HSE06 on r2SCAN geometries gives an In atom (bonded to 5 O at 2.11 to 2.28 Å) in non-crystalline InGaZnO4 (melt-quench model no. 8, without defects) (remark: such values missed their lab check, which had only other elements; a learned potential made the glass) a ¹¹⁵In quadrupole coupling C_Q (eQV_zz/h) of 248 MHz.